[PBE+D3(BJ)] ScVAs3I3 [Pm], +2.4% biaxial strain in the (001) plane: mean atomic volume = 28.4 Å3/atom
[r2SCAN] cubic SrSnO3 [Pm-3m]: formation energy per atom = -2.45 eV atom⁻¹
[PBE0@PBE] SiO2 [P6322]: calculated electronic band gap = 8.02 eV; vs expt.: SiO2 (amorphous): band gap = 8.9 eV (approximate)
[MACE-MPA-0 (machine-learned potential)] WMoSe4 (tungsten molybdenum selenide), 2D slab: lowest zone-center optical phonon frequency (negative if imaginary) = 103.8 cm-1